HSE06 on r²SCAN geometries predicts that an In atom (bonded to 4 O at 2.02 to 2.10 Å) in InGaZnO4 (amorphous, low density, 4.75 g/cm³) (pristine, quenched model 4) (remark: such values missed their lab check, which had only other elements; a learned potential made the glass) has a quadrupole coupling constant C_Q of ¹¹⁵In of 361 MHz.